PBEsol gives AlGaInP3 in Cm (+0.8% equibiaxial strain in (100)) (remark: doubtful) a conduction-band effective mass of 0.35 m₀.
MACE-MPA-0 (machine-learned potential) gives Hg2CdTe3 in P3m1 a VRH shear modulus G of 13.53 GPa, a Young's modulus (Voigt–Reuss–Hill average) of 36.04 GPa, a second-order elastic constant C11 of 58.98 GPa, a second-order elastic constant C12 of 27.18 GPa, a second-order elastic constant C13 of 22.26 GPa and a second-order elastic constant C33 of 61.33 GPa.
PBE+D3 gives AgGa2S4 in I4/mmm (remark: doubtful: it includes the strain energy of another functional's geometry) a heat of formation of 0.02 eV per atom.
LDA predicts that tetragonal FeZr2 (under uniaxial strain of +1.5% in the [100] direction) has a wavenumber of the lowest-lying optical phonon at the Brillouin zone centre (negative if imaginary) of 71.34 cm⁻¹.